Calculated properties

* stannite Cu<sub>2</sub>CdSiTe<sub>4</sub> in I-42m, No. 121: strained cells' levels (r2SCAN, without spin-orbit coupling) electron deformation potential 4.5 eV
* K<sub>3</sub>SbSe<sub>4</sub> (potassium tetraselenoantimonate) in R3c, No. 161: strained cells' levels (r2SCAN, without spin-orbit coupling) electron deformation potential 1.4 eV
* Cd3BeTe4 in I-42m, temperature: 300, bands: hse06, carriers: electrons, doping: 19: strained cells' levels (r2SCAN, without spin-orbit coupling) electron deformation potential 5.6 eV
* CdInAlTe<sub>4</sub> in I-4, No. 82: strained cells' levels (r2SCAN, without spin-orbit coupling) electron deformation potential 1.1 eV
* ZnIn2GeN4 in I-42m: strained cells' levels (r2SCAN, without spin-orbit coupling) electron deformation potential 4.3 eV
* Ta<sub>2</sub>Te<sub>9</sub> in P-1, No. 2: strained cells' levels (r2SCAN, without spin-orbit coupling) electron deformation potential 1.3 eV
* Ag<sub>2</sub>ZnSiTe<sub>4</sub> in I-4, No. 82: strained cells' levels (r2SCAN, without spin-orbit coupling) electron deformation potential 5.7 eV
* CsBiMo<sub>2</sub>O<sub>8</sub> (cesium bismuth molybdate) in P2/c, No. 13, temperature: 600, bands: hse06, carriers: electrons, doping: 19: strained cells' levels (r2SCAN, without spin-orbit coupling) electron deformation potential 0.5 eV
* BiGeTe3 in R-3, temperature: 600, bands: hse06, carriers: electrons, doping: 19: strained cells' levels (r2SCAN, without spin-orbit coupling) electron deformation potential 4.0 eV
* Bi2Te2S in R-3m, temperature: 600, bands: hse06, carriers: electrons, doping: 19: strained cells' levels (r2SCAN, without spin-orbit coupling) electron deformation potential 5.1 eV
* hexagonal YGaO<sub>3</sub> in P6<sub>3</sub>cm, No. 185: strained cells' levels (r2SCAN, without spin-orbit coupling) electron deformation potential 4.3 eV
* MgZn<sub>2</sub>Se<sub>3</sub> in Cmc2<sub>1</sub>, No. 36, temperature: 900, bands: hse06, carriers: electrons, doping: 19: strained cells' levels (r2SCAN, without spin-orbit coupling) electron deformation potential 5.5 eV
* ordered Sc<sub>2</sub>Se<sub>0.5</sub>S<sub>2.5</sub> in Cm, No. 8, temperature: 600, bands: hse06, carriers: electrons, doping: 19: strained cells' levels (r2SCAN, without spin-orbit coupling) electron deformation potential 3.2 eV
* Bi3SbO7 in P-1: strained cells' levels (r2SCAN, without spin-orbit coupling) electron deformation potential 2.8 eV
* TlIn<sub>5</sub>S<sub>6</sub> in P2<sub>1</sub>/m, No. 11: strained cells' levels (r2SCAN, without spin-orbit coupling) electron deformation potential 1.6 eV
* ScInTe3 in R3m, temperature: 600, bands: hse06, carriers: electrons, doping: 19: strained cells' levels (r2SCAN, without spin-orbit coupling) electron deformation potential 1.0 eV